Relaxed structures from a DFT study of an O vacancy near the interface of HfO2 on GaAs(110)

They can include metastable forms and reference structures, such as a clean host or a free molecule. Learned potentials proposed many of the starting structures, and made any amorphous part.

A periodic cell (As48Ga48H4Hf39O77, charge +1, net moment 1 μB), relaxed in r2SCAN:
216
Lattice="11.3358 0 0 0 12.0234 0 -0.0142 0.5917 27.5038" pbc="T T T"
Ga 8.212 2.271 0.138
As 1.237 0.117 0.291
As 6.889 4.374 0.293
Ga 2.818 2.062 0.431
As 1.296 4.054 0.42
Ga 8.68 10.388 0.486
Ga 8.484 6.179 0.63
As 7.322 8.334 0.649
Ga 2.646 10.164 0.572
As 1.275 8.092 0.703
Ga 2.609 6.039 0.794
Ga 5.831 0.195 2.198
As 9.811 2.186 2.206
Ga 0.014 0.235 2.4
As 4.28 2.127 2.414
Ga 5.64 4.18 2.422
As 4.297 10.249 2.368
Ga 11.297 4.101 2.464
As 4.303 6.215 2.498
Ga 5.685 8.247 2.506
As 9.935 6.15 2.56
As 9.953 10.26 2.552
Ga 11.243 8.208 2.695
As 7.069 0.177 4.347
Ga 8.503 2.164 4.314
As 1.423 0.219 4.426
Ga 2.907 2.167 4.449
As 1.456 4.161 4.411
As 7.069 4.156 4.422
Ga 2.859 10.247 4.405
Ga 2.847 6.194 4.492
Ga 8.462 6.164 4.51
As 1.459 8.215 4.55
As 7.093 8.204 4.498
Ga 8.488 10.229 4.505
As 9.921 2.188 6.345
Ga 5.682 0.18 6.373
Ga 0.021 4.182 6.403
Ga 5.675 4.176 6.45
As 4.248 10.215 6.43
Ga 0.012 0.195 6.453
As 4.267 2.174 6.476
As 4.273 6.19 6.49
As 9.93 6.186 6.468
Ga 0.009 8.199 6.528
Ga 5.666 8.212 6.484
As 9.939 10.205 6.488
Ga 8.51 2.189 8.362
As 1.455 4.193 8.39
Ga 2.832 10.216 8.447
As 7.113 12.19 8.365
As 1.407 0.185 8.488
Ga 2.84 2.17 8.475
As 7.087 4.185 8.454
Ga 2.864 6.196 8.505
Ga 8.505 6.192 8.466
As 1.445 8.188 8.51
As 7.092 8.207 8.481
Ga 8.539 10.192 8.503
As 9.974 2.208 10.345
Ga 5.675 12.194 10.339
Ga 0.062 4.204 10.375
Ga 5.63 4.181 10.445
As 4.242 2.159 10.487
As 4.262 6.211 10.536
As 9.931 6.178 10.46
Ga 0.054 8.146 10.529
Ga 5.651 8.237 10.469
As 4.204 10.22 10.469
As 9.996 10.163 10.514
Ga 0.018 12.213 10.537
As 7.28 12.187 12.209
Ga 8.496 2.28 12.263
As 1.527 4.171 12.342
As 7.033 4.195 12.444
Ga 8.39 6.214 12.368
As 7.028 8.231 12.481
Ga 8.569 10.125 12.499
Ga 2.743 10.213 12.488
Ga 2.915 2.134 12.584
As 1.461 8.117 12.569
As 1.374 12.235 12.63
Ga 2.976 6.145 12.668
Ga 5.673 12.105 13.925
As 10.023 2.332 14.226
Ga 0.004 4.489 14.165
As 9.684 6.23 14.421
Ga 11.188 8.197 14.413
As 4.15 10.238 14.415
Ga 5.704 4.154 14.527
Ga 5.649 8.261 14.533
As 4.347 2.063 14.576
Ga 11.145 12.223 14.607
As 9.801 10.202 14.694
As 4.314 6.181 14.78
H 8.977 2.364 15.327
O 1.173 5.029 15.458
O 6.503 11.698 15.589
H 6.573 8.529 15.768
O 7.051 4.1 15.959
O 0.447 8.025 16.31
O 0.09 0.731 16.519
Hf 4.382 11.941 16.605
Hf 8.342 5.579 16.718
Hf 1.567 6.253 16.837
O 8.697 7.905 17.15
O 6.538 6.32 17.349
Hf 10.29 9.086 17.305
O 9.056 3.81 17.371
Hf 7.237 11.579 17.372
O 3.097 1.206 17.467
O 5.879 1.167 17.507
O 2.747 10.769 17.482
Hf 10.425 2.331 17.604
Hf 6.931 2.85 17.635
O 3.265 7.502 17.646
O 8.57 1.26 17.737
O 5.39 10.483 17.745
O 5.106 3.78 17.829
O 2.892 4.941 17.755
O 8.936 10.563 17.882
O 0.178 5.575 18.03
Hf 4.661 5.948 17.98
Hf 1.322 12.214 18.058
O 1.092 2.516 18.187
Hf 3.222 3.032 18.387
Hf 3.712 9.317 18.469
O 0.073 10.473 18.649
O 8.647 6.016 18.778
Hf 7.444 7.64 18.774
O 10.647 7.978 19.042
O 10.844 1.007 19.138
O 5.336 7.725 19.238
O 7.272 11.68 19.504
Hf 9.349 11.763 19.564
O 7.162 3.215 19.664
O 10.445 3.559 19.743
Hf 10.531 5.974 19.655
O 2.155 9.1 19.861
O 1.944 0.696 19.981
O 4.362 2.144 20.038
O 5.013 5.232 19.965
O 2.277 3.746 20.068
O 7.645 9.047 20.135
O 4.231 10.362 20.214
Hf 0.723 2.438 20.441
Hf 0.163 9.199 20.369
Hf 6.293 10.452 20.709
Hf 8.776 3.438 20.929
O 8.922 1.283 20.954
Hf 5.542 3.451 20.986
O 0.657 6.358 21.046
O 10.113 10.64 21.054
Hf 3.504 0.603 21.239
O 9.274 5.404 21.197
Hf 5.233 6.798 21.229
O 3.31 7.053 21.418
Hf 2.252 5.147 21.578
O 5.424 12.09 21.646
O 10.088 8.072 21.66
Hf 3.125 9.185 21.743
O 5.275 8.814 21.879
O 0.162 1.294 22.079
O 0.895 3.702 22.134
O 7.197 4.371 22.121
O 4.111 4.29 22.235
O 1.149 8.915 22.226
O 7.537 10.87 22.383
O 2.906 1.873 22.584
O 3.047 11.064 22.564
O 5.942 2.314 22.718
Hf 8.147 6.262 22.668
Hf 9.193 9.584 22.71
Hf 9.663 0.9 22.845
O 9.314 3.017 22.84
O 5.909 6.503 23.126
Hf 0.192 7.26 23.066
O 7.733 8.262 23.291
O 1.787 5.917 23.385
Hf 6.259 12.278 23.437
O 9.979 6.046 23.624
Hf 0.945 2.409 23.76
O 10.041 11.146 23.767
Hf 5.784 8.648 23.911
O 3.533 8.797 23.93
Hf 4.229 3.048 23.965
Hf 7.616 3.177 24.036
O 7.925 1.144 24.056
O 10.231 8.601 24.169
O 5.521 10.598 24.305
O 4.584 0.965 24.506
O 7.812 5.332 24.517
O 10.695 1.455 24.602
Hf 3.398 11.402 24.562
O 1.706 12.463 24.658
O 2.43 3.225 24.833
O 4.016 5.051 24.78
O 0.189 4.225 24.885
O 5.927 3.526 25.021
Hf 5.821 5.668 25.237
O 0.863 7.284 25.165
Hf 2.037 5.26 25.291
O 0.945 9.886 25.305
Hf 9.838 5.087 25.408
Hf 11.285 11.675 25.393
O 5.701 7.61 25.549
Hf 2.533 8.546 25.661
O 8.826 3.377 25.793
Hf 10.712 8.587 26.082
O 3.404 10.321 26.298
O 3.11 6.78 26.411
O 9.727 6.801 26.567
O 9.995 10.445 26.585
H 3.869 2.647 26.787
H 6.403 8.912 26.96
As 7.025 0.717 27.494

A periodic cell (As48Ga48H4Hf39O77), relaxed in r2SCAN:
216
Lattice="11.3358 0 0 0 12.0234 0 -0.0142 0.5917 27.5038" pbc="T T T"
As 7.036 0.15 0.045
As 1.225 0.126 0.312
Ga 8.26 2.26 0.32
As 1.293 4.042 0.427
Ga 2.809 2.072 0.456
As 6.862 4.314 0.488
Ga 2.638 10.175 0.548
Ga 8.632 10.365 0.495
Ga 8.436 6.18 0.611
As 7.237 8.312 0.644
As 1.265 8.09 0.733
Ga 2.584 6.033 0.805
Ga 5.819 0.179 2.232
As 9.84 2.166 2.316
Ga 0.011 0.197 2.425
As 4.268 10.245 2.385
As 4.257 2.099 2.461
Ga 11.3 4.108 2.463
Ga 5.591 4.159 2.549
As 9.907 6.142 2.548
As 4.268 6.202 2.539
Ga 5.638 8.237 2.528
As 9.923 10.232 2.564
Ga 11.229 8.191 2.709
As 7.07 0.16 4.379
Ga 8.507 2.144 4.384
As 1.449 4.151 4.426
Ga 2.854 10.228 4.426
As 1.411 0.189 4.461
Ga 2.885 2.142 4.474
As 7.073 4.138 4.492
Ga 2.832 6.185 4.526
Ga 8.459 6.152 4.51
As 7.085 8.19 4.506
Ga 8.486 10.211 4.527
As 1.445 8.203 4.571
Ga 5.687 0.162 6.395
As 9.934 2.169 6.4
Ga 0.025 4.169 6.413
As 4.259 10.193 6.449
Ga 0.014 0.167 6.486
As 4.269 2.154 6.49
Ga 5.68 4.155 6.493
As 4.283 6.174 6.513
As 9.934 6.173 6.464
Ga 0.014 8.183 6.545
Ga 5.678 8.193 6.507
As 9.939 10.183 6.512
Ga 8.53 2.167 8.409
As 1.476 4.178 8.39
As 7.131 12.168 8.382
Ga 2.849 2.146 8.479
As 7.105 4.166 8.479
Ga 2.887 6.182 8.525
Ga 8.522 6.175 8.46
As 1.465 8.17 8.517
As 7.107 8.19 8.513
Ga 2.858 10.193 8.47
Ga 8.556 10.173 8.527
As 1.427 12.18 8.511
Ga 5.702 12.171 10.35
As 10.018 2.177 10.376
Ga 0.092 4.183 10.372
Ga 5.639 4.152 10.446
As 9.964 6.161 10.433
As 4.265 2.126 10.472
Ga 0.086 8.129 10.53
Ga 5.68 8.223 10.515
As 10.028 10.144 10.53
As 4.228 10.199 10.499
As 4.29 6.198 10.557
Ga 0.063 12.183 10.571
As 7.31 12.175 12.213
Ga 8.555 2.252 12.298
As 1.603 4.13 12.307
Ga 8.417 6.168 12.32
As 7.077 4.152 12.397
As 7.101 8.22 12.518
Ga 8.611 10.14 12.516
Ga 2.785 10.18 12.533
Ga 2.964 2.089 12.568
As 1.47 8.103 12.578
Ga 2.988 6.136 12.674
As 1.417 12.205 12.671
Ga 5.708 12.087 13.932
Ga 0.068 4.46 14.089
As 10.08 2.317 14.257
As 9.701 6.106 14.33
Ga 11.118 8.135 14.351
As 4.402 2.054 14.536
Ga 5.841 4.085 14.505
As 4.204 10.209 14.464
Ga 5.711 8.249 14.559
As 4.445 6.129 14.706
As 9.833 10.239 14.696
Ga 11.216 12.237 14.687
O 1.201 5.174 15.348
H 9.073 2.409 15.392
O 6.519 11.734 15.616
O 7.148 3.931 15.894
H 6.544 8.498 15.946
O 0.39 8.026 16.216
O 0.179 0.762 16.561
Hf 4.423 12.031 16.625
O 8.943 7.526 16.738
Hf 8.494 5.439 16.756
Hf 1.242 6.221 16.9
O 6.618 6.155 17.082
Hf 10.214 8.974 17.213
O 2.7 10.922 17.418
Hf 7.269 11.48 17.379
O 3.176 1.366 17.451
O 2.891 7.53 17.527
O 5.986 1.156 17.617
O 8.855 3.578 17.587
O 4.979 3.88 17.564
O 2.724 5.011 17.645
Hf 4.526 6 17.555
Hf 6.729 2.974 17.708
O 8.295 9.723 17.718
O 8.866 0.785 17.794
Hf 10.426 2.306 17.764
O 10.955 5.424 17.794
O 5.298 10.582 17.751
Hf 1.466 0.405 18.08
O 1.088 2.616 18.133
Hf 7.324 7.881 18.06
Hf 3.526 9.288 18.308
Hf 3.159 3.199 18.422
O 5.203 7.794 18.405
O 10.887 10.458 18.639
O 8.462 6.276 18.776
O 10.726 7.892 18.929
O 11.028 1.005 19.266
O 7.458 11.338 19.517
O 4.771 5.48 19.625
Hf 10.302 5.954 19.642
Hf 9.453 11.78 19.595
O 7.084 3.373 19.715
O 10.404 3.481 19.766
O 1.994 9.446 19.778
O 2.195 1.009 19.959
O 4.401 2.611 19.966
O 2.143 3.966 20.031
O 7.019 8.46 20.036
O 4.429 9.584 20.111
Hf 0.034 9.183 20.341
Hf 5.213 7.303 20.523
Hf 0.768 2.521 20.554
Hf 6.32 10.271 20.721
O 8.895 1.195 20.94
Hf 8.729 3.3 21.008
O 0.518 6.418 20.975
Hf 5.557 4.039 21.057
O 9.128 5.298 21.164
O 3.283 7.212 21.193
O 10.042 10.625 21.169
Hf 3.748 1.119 21.287
O 5.415 11.939 21.384
Hf 2.251 5.355 21.506
O 6.286 6.103 21.633
O 10.001 8.099 21.612
Hf 3.044 9.278 21.75
O 0.152 1.294 22.087
O 0.835 3.829 22.148
O 5.212 8.757 22.13
O 3.965 4.445 22.246
O 1.073 8.952 22.168
O 5.351 2.218 22.341
O 3.141 11.243 22.345
O 7.238 3.977 22.363
O 7.392 10.636 22.448
O 2.671 2.063 22.59
O 9.451 2.904 22.849
Hf 8.051 6.033 22.765
Hf 9.15 9.52 22.796
Hf 9.672 0.86 22.862
Hf 0.144 7.29 23.043
O 7.689 8.099 23.334
Hf 6.119 12.37 23.267
O 1.785 6.046 23.352
O 9.937 6.162 23.613
O 7.785 1.2 23.83
Hf 0.855 2.507 23.751
Hf 4.133 3.104 23.905
O 3.318 9.122 23.924
O 9.933 11.129 23.864
Hf 5.905 8.846 23.952
O 10.238 8.617 24.192
Hf 7.81 3.28 24.297
O 4.468 0.984 24.353
O 5.507 10.748 24.36
Hf 3.321 11.361 24.432
O 10.641 1.441 24.648
O 7.318 5.536 24.598
O 1.638 12.403 24.626
O 0.189 4.26 24.831
O 3.939 5.052 24.769
O 2.364 3.222 24.886
O 5.867 3.457 24.931
O 0.832 7.288 25.201
O 5.455 7.492 25.246
Hf 9.846 5.11 25.332
Hf 1.987 5.293 25.264
O 0.89 9.879 25.379
Hf 11.248 11.678 25.428
Hf 5.64 5.532 25.629
Hf 2.503 8.583 25.675
O 8.858 3.473 26.055
Hf 10.677 8.571 26.125
O 3.366 10.351 26.297
O 3.103 6.784 26.44
O 9.578 6.873 26.55
O 9.947 10.423 26.646
H 3.884 2.673 26.838
H 6.315 8.863 26.946

A periodic cell (As48Ga48H4Hf39O77), relaxed in r2SCAN:
216
Lattice="11.3358 0 0 0 12.0234 0 -0.0142 0.5917 27.5038" pbc="T T T"
Ga 8.214 2.279 0.104
As 1.244 0.119 0.294
As 6.897 4.379 0.285
Ga 2.828 2.059 0.433
As 1.317 4.051 0.428
Ga 8.689 10.386 0.479
Ga 8.498 6.175 0.625
As 7.332 8.33 0.647
Ga 2.65 10.163 0.569
As 1.281 8.091 0.71
Ga 2.618 6.04 0.795
Ga 5.843 0.195 2.195
As 9.814 2.185 2.195
Ga 0.019 0.238 2.398
As 4.294 2.127 2.414
Ga 5.655 4.182 2.413
As 4.305 10.25 2.365
Ga 11.306 4.095 2.457
As 4.314 6.216 2.497
Ga 5.695 8.248 2.501
As 9.946 6.148 2.558
As 9.959 10.26 2.551
Ga 11.25 8.208 2.694
As 7.077 0.176 4.347
Ga 8.513 2.164 4.305
As 1.431 0.219 4.424
Ga 2.917 2.167 4.444
As 1.463 4.16 4.408
As 7.077 4.155 4.419
Ga 2.868 10.246 4.401
Ga 2.856 6.193 4.486
Ga 8.471 6.162 4.504
As 7.102 8.204 4.494
Ga 8.497 10.229 4.502
As 1.466 8.215 4.55
As 9.927 2.187 6.339
Ga 5.69 0.179 6.372
Ga 0.028 4.18 6.398
Ga 5.683 4.175 6.447
As 4.254 10.214 6.428
Ga 0.021 0.194 6.452
As 4.274 2.173 6.474
As 4.279 6.188 6.485
As 9.936 6.185 6.464
Ga 0.017 8.198 6.528
Ga 5.673 8.21 6.477
As 9.946 10.205 6.486
Ga 8.517 2.187 8.359
As 1.46 4.191 8.385
Ga 2.837 10.216 8.447
As 7.117 12.188 8.365
As 1.41 0.184 8.489
Ga 2.847 2.169 8.473
As 7.091 4.183 8.452
Ga 2.869 6.194 8.5
Ga 8.512 6.191 8.464
As 1.449 8.187 8.511
As 7.097 8.207 8.473
Ga 8.546 10.192 8.502
As 9.977 2.206 10.34
Ga 5.678 12.193 10.342
Ga 0.067 4.202 10.372
Ga 5.633 4.18 10.446
As 4.242 2.157 10.486
As 4.264 6.21 10.527
As 9.934 6.176 10.456
Ga 0.057 8.145 10.532
Ga 5.652 8.236 10.46
As 4.204 10.22 10.469
As 9.999 10.162 10.511
Ga 0.023 12.21 10.544
As 7.282 12.186 12.206
Ga 8.497 2.281 12.259
As 1.526 4.171 12.337
As 7.032 4.196 12.443
Ga 8.393 6.214 12.368
As 7.03 8.23 12.461
Ga 8.573 10.123 12.502
Ga 2.743 10.211 12.496
Ga 2.912 2.131 12.588
As 1.459 8.117 12.572
As 1.367 12.232 12.642
Ga 2.976 6.146 12.66
Ga 5.679 12.105 13.931
As 10.018 2.336 14.214
Ga -0.008 4.499 14.155
As 9.67 6.231 14.421
Ga 11.178 8.188 14.418
As 4.162 10.232 14.412
Ga 5.705 4.166 14.538
Ga 5.66 8.251 14.519
As 4.35 2.067 14.569
Ga 11.122 12.223 14.629
As 9.791 10.188 14.688
As 4.306 6.188 14.763
H 8.967 2.392 15.306
O 1.173 5.053 15.429
O 6.509 11.69 15.585
H 6.617 8.483 15.731
O 7.03 4.127 15.96
O 0.424 8.02 16.31
O 0.077 0.733 16.52
Hf 4.369 11.946 16.608
Hf 8.332 5.642 16.775
Hf 1.568 6.259 16.826
O 8.712 7.812 17.213
O 9.041 3.811 17.345
Hf 10.234 9.033 17.327
O 6.528 6.31 17.436
Hf 7.225 11.582 17.38
O 3.084 1.204 17.466
O 5.868 1.181 17.477
O 2.73 10.766 17.481
Hf 10.399 2.346 17.638
Hf 6.929 2.865 17.615
O 3.257 7.502 17.646
O 8.558 1.272 17.728
O 2.888 4.93 17.724
O 5.367 10.506 17.745
O 5.098 3.781 17.843
O 8.94 10.581 17.846
O 0.205 5.552 18.026
Hf 4.646 5.947 18.011
Hf 1.299 12.208 18.061
O 1.087 2.498 18.195
Hf 3.212 3.031 18.384
Hf 3.706 9.318 18.474
O 0.047 10.474 18.681
O 8.69 5.942 18.805
Hf 7.385 7.55 19.018
O 10.832 0.985 19.145
O 10.667 7.958 19.06
O 5.304 7.737 19.277
O 7.258 11.715 19.498
Hf 10.548 5.952 19.645
Hf 9.346 11.73 19.563
O 7.15 3.212 19.654
O 10.437 3.515 19.702
O 2.151 9.106 19.858
O 1.938 0.689 19.985
O 4.348 2.136 20.036
O 4.918 5.218 19.98
O 2.267 3.754 20.062
O 7.694 9.162 20.072
O 4.228 10.364 20.219
Hf 0.725 2.429 20.442
Hf 0.162 9.201 20.376
Hf 6.289 10.465 20.706
O 8.922 1.274 20.949
Hf 8.772 3.429 20.911
Hf 5.532 3.444 20.966
O 0.664 6.37 21.054
O 10.115 10.645 21.079
Hf 3.495 0.593 21.245
O 9.352 5.349 21.22
Hf 5.257 6.751 21.272
O 3.289 7.075 21.425
Hf 2.264 5.168 21.566
O 5.424 12.104 21.641
O 10.068 8.069 21.668
Hf 3.133 9.163 21.736
O 5.283 8.809 21.893
O 0.161 1.294 22.084
O 0.894 3.707 22.125
O 7.196 4.374 22.094
O 4.121 4.302 22.246
O 1.145 8.929 22.229
O 7.533 10.878 22.385
O 2.902 1.879 22.582
Hf 8.144 6.279 22.573
O 3.05 11.063 22.569
O 5.939 2.325 22.712
Hf 9.189 9.585 22.723
Hf 9.657 0.9 22.838
O 9.309 3.009 22.827
Hf 0.196 7.258 23.057
O 5.9 6.503 23.168
O 7.738 8.276 23.327
O 1.79 5.911 23.384
Hf 6.257 12.287 23.434
O 9.984 6.07 23.611
Hf 0.938 2.425 23.753
O 10.033 11.153 23.782
Hf 5.798 8.66 23.915
O 3.53 8.812 23.938
Hf 4.226 3.055 23.964
Hf 7.607 3.196 24.009
O 7.919 1.155 24.053
O 10.244 8.614 24.173
O 5.524 10.609 24.313
O 4.58 0.971 24.502
O 7.812 5.336 24.477
O 10.695 1.462 24.602
Hf 3.4 11.399 24.557
O 1.707 12.463 24.66
O 2.425 3.228 24.835
O 4.014 5.053 24.792
O 0.182 4.235 24.889
O 5.926 3.534 25.017
Hf 5.829 5.685 25.207
O 0.872 7.288 25.166
Hf 2.034 5.264 25.288
O 0.953 9.892 25.319
Hf 9.819 5.109 25.372
Hf 11.287 11.685 25.385
O 5.688 7.621 25.561
Hf 2.542 8.548 25.659
O 8.818 3.388 25.779
Hf 10.723 8.591 26.077
O 3.408 10.324 26.306
O 3.107 6.783 26.42
O 9.731 6.803 26.563
O 10 10.448 26.592
H 3.877 2.637 26.788
H 6.414 8.895 26.958
As 7.033 0.717 27.493

A periodic cell (As48Ga48H4Hf39O77, charge +1, net moment 1 μB), relaxed in r2SCAN:
216
Lattice="11.3358 0 0 0 12.0234 0 -0.0142 0.5917 27.5038" pbc="T T T"
As 7.032 0.114 -0.001
Ga 8.187 2.274 0.133
As 1.236 0.102 0.303
As 6.854 4.367 0.272
Ga 2.829 2.038 0.431
As 1.313 4.024 0.423
Ga 8.667 10.374 0.494
Ga 8.463 6.15 0.631
Ga 2.64 10.145 0.568
As 1.262 8.07 0.715
As 7.314 8.314 0.658
Ga 2.602 6.018 0.8
Ga 5.833 0.178 2.205
As 9.808 2.171 2.209
Ga 0.007 0.219 2.406
As 4.286 2.107 2.421
Ga 5.645 4.163 2.416
As 4.297 10.23 2.37
Ga 11.305 4.079 2.457
As 4.304 6.197 2.505
Ga 5.685 8.228 2.521
As 9.934 6.126 2.554
As 9.948 10.241 2.562
Ga 11.236 8.187 2.704
Ga 8.512 2.147 4.321
As 1.429 0.198 4.432
As 7.08 0.156 4.355
As 1.464 4.141 4.414
As 7.075 4.136 4.423
Ga 2.867 10.226 4.409
Ga 2.915 2.146 4.451
Ga 8.471 6.14 4.508
Ga 2.857 6.174 4.502
As 7.102 8.182 4.516
Ga 8.495 10.207 4.519
As 1.466 8.194 4.554
Ga 5.698 0.158 6.378
As 9.937 2.166 6.358
Ga 0.037 4.161 6.407
As 4.265 10.191 6.438
Ga 0.027 0.17 6.461
As 4.281 2.151 6.48
Ga 5.69 4.153 6.452
As 4.289 6.168 6.507
As 9.944 6.164 6.467
Ga 0.026 8.175 6.533
Ga 5.684 8.189 6.51
As 9.954 10.18 6.502
Ga 8.535 2.167 8.379
As 1.48 4.172 8.395
As 7.139 12.164 8.369
Ga 2.858 2.144 8.476
As 7.106 4.163 8.457
Ga 2.891 6.175 8.528
Ga 8.527 6.169 8.464
As 1.467 8.164 8.517
As 7.112 8.183 8.521
Ga 2.86 10.187 8.458
Ga 8.563 10.167 8.52
As 1.432 12.178 8.496
Ga 5.704 12.166 10.336
As 10.012 2.181 10.366
Ga 0.095 4.183 10.382
Ga 5.648 4.153 10.442
As 4.272 2.125 10.48
As 9.958 6.154 10.453
Ga 0.083 8.119 10.532
Ga 5.689 8.211 10.531
As 10.025 10.138 10.537
As 4.235 10.188 10.488
Ga 0.054 12.183 10.546
As 4.29 6.192 10.577
As 7.299 12.169 12.213
Ga 8.532 2.25 12.28
As 1.599 4.136 12.331
As 7.066 4.157 12.425
Ga 8.432 6.163 12.364
Ga 8.597 10.124 12.52
Ga 2.78 10.169 12.507
Ga 2.968 2.099 12.581
As 1.469 8.092 12.589
As 7.091 8.204 12.562
As 1.426 12.203 12.637
Ga 3.007 6.132 12.72
Ga 5.687 12.091 13.925
Ga 0.088 4.436 14.143
As 10.072 2.3 14.246
As 9.723 6.095 14.388
Ga 11.146 8.118 14.391
As 4.183 10.213 14.446
Ga 5.8 4.103 14.528
As 4.379 2.05 14.584
Ga 5.699 8.259 14.619
Ga 11.214 12.208 14.609
As 9.827 10.223 14.722
As 4.428 6.135 14.817
H 9.066 2.349 15.393
O 1.238 5.022 15.446
O 6.531 11.681 15.575
O 7.101 3.99 15.958
H 6.52 8.561 16.019
O 0.442 7.982 16.268
O 0.17 0.75 16.515
Hf 4.386 11.955 16.625
Hf 8.431 5.492 16.782
O 8.926 7.598 16.784
Hf 1.386 6.188 16.915
O 6.575 6.269 17.16
Hf 10.271 8.989 17.22
Hf 7.266 11.447 17.331
O 2.682 10.802 17.439
O 3.117 1.229 17.51
O 5.948 1.099 17.552
Hf 10.449 2.266 17.593
O 8.926 3.634 17.569
O 3.05 7.478 17.562
O 8.797 0.841 17.715
Hf 6.808 2.871 17.681
O 5.333 10.478 17.699
O 5.056 3.816 17.796
O 2.824 4.967 17.788
Hf 4.606 5.998 17.799
O 11.136 5.512 17.899
O 8.407 9.794 17.904
Hf 1.35 12.251 18.084
O 1.081 2.586 18.171
Hf 7.37 7.932 18.205
Hf 3.179 3.071 18.43
Hf 3.608 9.268 18.39
O 11.091 10.567 18.603
O 8.476 6.291 18.782
O 5.227 7.765 18.794
O 10.677 7.976 18.981
O 10.885 1.1 19.198
O 7.355 11.494 19.489
Hf 9.372 11.837 19.585
O 7.123 3.188 19.7
Hf 10.376 6.011 19.676
O 2.028 9.201 19.791
O 10.444 3.66 19.868
O 5.118 5.377 19.938
O 1.959 0.773 19.986
O 4.348 2.249 20.061
O 2.263 3.842 20.081
O 4.233 10.196 20.127
O 7.094 8.536 20.194
Hf 0.063 9.214 20.361
Hf 0.716 2.549 20.496
Hf 6.241 10.398 20.705
O 8.921 1.264 20.949
Hf 5.538 7.134 20.921
Hf 8.734 3.441 20.961
Hf 5.5 3.615 21.017
O 0.59 6.363 20.999
O 9.092 5.44 21.143
O 10.045 10.642 21.084
Hf 3.484 0.698 21.269
O 3.442 7.114 21.281
Hf 2.334 5.296 21.55
O 10.012 8.096 21.625
O 5.385 12.047 21.56
Hf 3.071 9.158 21.685
O 5.203 8.938 21.963
O 0.132 1.346 22.078
O 0.932 3.773 22.167
O 7.16 4.311 22.197
O 1.091 8.894 22.182
O 4.026 4.257 22.264
O 7.496 10.824 22.346
O 3.025 11.082 22.478
O 2.821 1.901 22.613
O 5.853 2.287 22.698
Hf 7.996 6.273 22.68
Hf 9.162 9.587 22.761
Hf 9.659 0.903 22.875
O 9.288 3.009 22.858
Hf 0.131 7.244 23.047
O 5.832 6.565 23.08
O 1.799 6.006 23.352
O 7.691 8.284 23.352
Hf 6.207 12.27 23.378
O 9.911 6.041 23.572
Hf 0.912 2.462 23.755
O 10.015 11.149 23.795
Hf 5.726 8.64 23.932
O 3.447 8.888 23.937
O 7.876 1.119 24.02
Hf 4.171 3.022 23.974
Hf 7.56 3.152 24.051
O 10.208 8.584 24.174
O 5.505 10.606 24.305
O 4.528 0.923 24.451
O 7.744 5.332 24.528
Hf 3.367 11.327 24.507
O 10.678 1.459 24.613
O 1.686 12.412 24.649
O 3.953 5.037 24.761
O 2.38 3.215 24.879
O 0.15 4.264 24.863
O 5.872 3.519 25.018
Hf 5.75 5.684 25.166
O 0.812 7.263 25.163
Hf 1.992 5.276 25.272
O 0.898 9.864 25.325
Hf 9.776 5.105 25.363
Hf 11.285 11.684 25.414
O 5.595 7.601 25.573
Hf 2.488 8.538 25.67
O 8.792 3.377 25.779
Hf 10.683 8.581 26.095
O 3.369 10.306 26.298
O 3.059 6.764 26.407
O 9.693 6.784 26.558
O 9.973 10.436 26.603
H 3.881 2.596 26.79
H 6.385 8.885 26.976
